Calculated properties

formula  symmetry  functional  result
HfNb5  C2/m, No. 12  r2SCAN meta-GGA  mean density of states in a window of roughly ±0.2 eV centred on E_F 1.442 states/eV per atom
ScY2AgC  P4/mmm, No. 123  DFT (PBEsol)  mean density of states in a window of roughly ±0.2 eV centred on E_F 1.053 states/eV per atom; Voigt–Reuss–Hill shear modulus 47.95 GPa; E_Hill 121.4 GPa; elastic tensor component C11 148.4 GPa; elastic tensor component C12 60.19 GPa; elastic tensor component C13 42.89 GPa